compound, case, theory, remark, result
wurtzite ZnO with Ca on 8.33% of the cation sites, "(0001) film at +2% biaxial strain, one quasi-random Zn44Ca4O48 cell, single domain", LDA, not checked against measurements, elastic constant C11 205 GPa; elastic constant C12 125 GPa; elastic constant C13 111 GPa; elastic constant C33 163 GPa; elastic constant C44 41 GPa
"(Ca, Si)-codoped w-AlN with Ca on 16.7% and Si on 16.7% of cation sites", "(0001) film at -2% biaxial strain, one quasi-random Al32Ca8Si8N48 cell, single domain", r²SCAN+rVV10, not checked against measurements, elastic constant C11 338 GPa; elastic constant C12 150 GPa; elastic constant C13 105 GPa; elastic constant C33 329 GPa; elastic constant C44 84 GPa
"ZrO2:(Al,Ta) in the polar Pca2₁ phase, on 6.25% and 6.25% of cation sites respectively", "(001) film at -2% biaxial strain, one quasi-random Zr28Al2Ta2O64 cell, single domain, axis 1 the long one and 3 along the polarization as counted from fluorite", PBEsol, not checked against measurements, elastic constant C11 407 GPa; elastic constant C22 375 GPa; elastic constant C33 395 GPa; elastic constant C23 145 GPa; elastic constant C13 126 GPa; elastic constant C12 178 GPa
wurtzite-structure Al0.75Sc0.25N with 6.25% cation-site occupancy by silicon and 2.08% charge-compensating metal-site vacancies, "(0001) film at +2% biaxial strain, one quasi-random Al32Sc12Si3N48 cell, single domain", PBEsol, not checked against measurements, elastic constant C11 284 GPa; elastic constant C12 124 GPa; elastic constant C13 114 GPa; elastic constant C33 164 GPa; elastic constant C44 106 GPa
Mg-substituted polar orthorhombic Hf0.5Zr0.5O2 with Mg on 3.12% of cation sites and 1.56% of the O sites vacant to compensate it, "(001) film at 0% biaxial strain, one quasi-random Zr16Hf15MgO63 cell, single domain, axis 1 the long one and 3 along the polarization as counted from fluorite", PBEsol, not checked against measurements, elastic constant C11 360 GPa; elastic constant C22 375 GPa; elastic constant C33 374 GPa; elastic constant C23 126 GPa; elastic constant C13 113 GPa; elastic constant C12 142 GPa
O-substituted wurtzite Al0.67Sc0.33N (anion-site fraction 12.5%) with compensating cation vacancies (cation-site fraction 4.17%), "stress-free, one quasi-random Al30Sc16N42O6 cell, single domain", HSE06, not checked against measurements, elastic constant C11 283 GPa; elastic constant C12 139 GPa; elastic constant C13 118 GPa; elastic constant C33 189 GPa; elastic constant C44 98 GPa
polar orthorhombic (Pca21) ZrO2 with Sr on 3.12% of the cation sites and Ta on 6.25% of the cation sites, "stress-free, one quasi-random Zr29Ta2SrO64 cell, single domain, axis 1 the long one and 3 along the polarization as counted from fluorite", r²SCAN+rVV10, not checked against measurements, elastic constant C11 359 GPa; elastic constant C22 375 GPa; elastic constant C33 358 GPa; elastic constant C23 123 GPa; elastic constant C13 106 GPa; elastic constant C12 142 GPa
wurtzite-structure ZnO with 4.17% cation-site occupancy by germanium and 4.17% charge-compensating metal-site vacancies, "stress-free, one quasi-random Zn44Ge2O48 cell, single domain", HSE06, not checked against measurements, elastic constant C11 186 GPa; elastic constant C12 102 GPa; elastic constant C13 88 GPa; elastic constant C33 192 GPa; elastic constant C44 40 GPa
orthorhombic Pca2_1 Hf0.5Zr0.5O2 with Al and Gd on 6.25% and 6.25% of the cation sites and compensating V_O on 3.12% of the O sites, "stress-free, one quasi-random Hf14Zr14Al2Gd2O62 cell, single domain, axis 1 the long one and 3 along the polarization as counted from fluorite", r²SCAN, not checked against measurements, elastic constant C11 307 GPa; elastic constant C22 377 GPa; elastic constant C33 366 GPa; elastic constant C23 130 GPa; elastic constant C13 114 GPa; elastic constant C12 138 GPa
"(Ca, Zr)-codoped w-AlN with Ca on 8.33% and Zr on 8.33% of cation sites", "(0001) film at -3% biaxial strain, one quasi-random Al40Ca4Zr4N48 cell, single domain", LDA, not checked against measurements, elastic constant C11 352 GPa; elastic constant C12 170 GPa; elastic constant C13 129 GPa; elastic constant C33 351 GPa; elastic constant C44 76 GPa
"(Zn, Hf)-codoped w-AlN with Zn on 8.33% and Hf on 8.33% of cation sites", "stress-free, one quasi-random Al40Zn4Hf4N48 cell, single domain", LDA, not checked against measurements, elastic constant C11 355 GPa; elastic constant C12 148 GPa; elastic constant C13 123 GPa; elastic constant C33 311 GPa; elastic constant C44 101 GPa
"Ce-substituted Pca2₁ Hf0.5Zr0.5O2, 6.25% of cation sites", "(001) film at +3% biaxial strain, one quasi-random Hf15Zr15Ce2O64 cell, single domain, axis 1 the long one and 3 along the polarization as counted from fluorite", LDA, not checked against measurements, elastic constant C11 233 GPa; elastic constant C22 353 GPa; elastic constant C33 326 GPa; elastic constant C23 109 GPa; elastic constant C13 75 GPa; elastic constant C12 67 GPa